With r2SCAN+rVV10, we obtain for the reaction S-S + H2 → S-H + H-S of one molecule with one S-S bond in amorphous GeS2 (at one 2.06 Å bond picked for a low transition state, for a low product and as typical, with the attacked S bonded to 1 S and 1 Ge, and the leaving S to 1 S and 1 Ge at an angle of 101° to the bond, at the transition state) (remark: a learned potential made the glass; other bonds change too) a magnitude of the imaginary frequency with all other glass atoms fixed of 521 cm⁻¹, an attacked sulfur to leaving sulfur distance of 3.15 Å, a distance between the attacked S and the attacking H of the molecule of 1.97 Å, an attacking hydrogen–transferred hydrogen separation of 0.85 Å and a distance d(S–H) between the leaving and transferred atoms of 1.95 Å.

With r2SCAN+rVV10, we obtain for the reaction Se-Se + CH3OH → Se-OCH3 + H-Se of one molecule with one Se-Se bond in vitreous GeSe2 (at one 2.35 Å bond picked as typical, with the attacked Se bonded to 1 Se and 1 Ge, and the leaving Se to 1 Se and 1 Ge at an angle of 97° to the bond, at the transition state) (remark: a learned potential made the glass) a magnitude of the imaginary frequency with all other glass atoms fixed of 363 cm⁻¹, an attacked selenium to leaving selenium distance of 3.27 Å, a d(Se–O) between the attacked atom and the O from the molecule of 1.92 Å, a r(O_mol···H_transferred) of 1.18 Å and a distance d(Se–H) between the leaving and transferred atoms of 1.76 Å.